Computed values

1. HfSn3S6Se2 (space group Cm): AM05 volume per atom 24 Å^3/atom
2. rhombohedral Sn₃HgS₄ (space group R3̄m, no. 166): GGA-PBE volume per atom 24 Å^3/atom
3. CoPSe3 (space group R-3), at 4 GPa: r²SCAN+rVV10 volume per atom 18 Å^3/atom
4. hexagonal ordered ReS₁.₅Se₀.₅ (space group P6̄m2, no. 187): optB88-vdW volume per atom 19 Å^3/atom